formula, case, theory, remark, result
BHN(CH3)2* → BN(CH3)2* + H* on W(110), -, r2SCAN+rVV10//rev-vdW-DF2, not checked against measurements, "reaction energy relative to isolated adsorbed species, without coadsorbate interactions -0.19 eV"
clean Si(001)-2x1, "reaction AsH3(g) → AsH2* + H* (dissociative adsorption; AsH2 goes to the Si atom and H to the Ge atom) at neighbouring atoms of two dimers in one row (bare Si and bare Ge), slab model with a 2.36 nm² lateral cell", rev-vdW-DF2//r2SCAN+rVV10, "not checked against measurements; a state with two lone dangling bonds may have a lower, spin-polarized form", energy of the product relative to the separated reactants -1.47 eV
β-Si3N4(0001) with surface group densities of 6.0 nm⁻² (OH) and 6.0 nm⁻² (NH), "reaction O-H* + Hf(MeCp)2Me2 → O-Hf(MeCp)Me2* + MeCpH (Hf(MeCp)2Me2 = dimethylbis(methylcyclopentadienyl)hafnium), 1.50 nm² of surface per supercell", HSE06-D3(BJ)//r2SCAN+rVV10, not checked against measurements; the slab has a lower form, "reaction energy to the adsorbed products, relative to the separated reactants -1.06 eV; overall energy change of reaction from isolated reactants to isolated products -0.52 eV; energy required to desorb the gaseous product 0.54 eV"
clean TiN (100) facet, "reaction Ru(tmm)(CO)3 → Ru(tmm)(CO)2* + CO* (Ru(tmm)(CO)3 = tricarbonyl(trimethylenemethane)ruthenium) at a full inhibitor layer of benzenethiol (bound by PhSH → C6H5S* + ½ H2; 2.8 per nm²), less one molecule per cell,, 1.78 nm² of surface per supercell", r2SCAN+rVV10, not checked against measurements, "reaction energy to the adsorbed products, relative to the separated reactants -0.85 eV"
Si(100)-(2×1):H with one H per dimer atom, "reaction AcOH → OAc* + H* (by O-H scission, opening one of the surface's Si-Si bonds; AcOH = acetic acid), 1.18 nm² of surface per supercell", optB88-vdW//r2SCAN+rVV10, not checked against measurements, "reaction energy to the adsorbed products, relative to the separated reactants -0.92 eV"
"Al(N(CH3)2)3 + TiF4 → Al(N(CH3)2)3F + TiF3 (all species adsorbed, γ-TiAl(110), Al termination)", -, RPBE//rev-vdW-DF2, this method puts whole depositions too far uphill; may include the slab's own magnetism, "reaction energy relative to isolated adsorbed species, without coadsorbate interactions 0.67 eV"
the reaction Al(C2H5)3Br* → Al(C2H5)2Br* + C2H5* on Al-terminated Al3Ta(110), -, RPBE//rev-vdW-DF2, this method puts whole depositions too far uphill, "reaction energy relative to isolated adsorbed species, without coadsorbate interactions -0.38 eV"
CH3CH2OH* → CH3CH2O* + H* on Ir(111), -, RPBE//rev-vdW-DF2, not checked against measurements, "reaction energy relative to isolated adsorbed species, without coadsorbate interactions 0.30 eV"